crystal & case & method & remark & log10 of the uptake rate ratio of W(110) to SiO$_2$ at 150 °C \\
\hline
clean tungsten (110) versus OH-terminated amorphous SiO$_2$ (4.1 OH/nm²) & initial uptake of HfCl4 after the inhibitor trimethoxy(propyl)silane (100 Pa; a layer with a one-molecule gap in each cell wherever it stays), precursor pressure of 10 Pa & transition-state theory on optB88-vdW//r2SCAN+rVV10 (no better than guessing on published processes) & r2SCAN+rVV10 missed its lab check on sticking probabilities; first steps on ideal surfaces, not a film's selectivity; one patch of a glass that a learned potential made; the slab has a lower form; this approach missed its lab check on selectivity & 0.0 \\